DFT (PBEsol) run on Ga3Zn2La (P6/mmm) finished: average volume per atom = 18.5 Å³/atom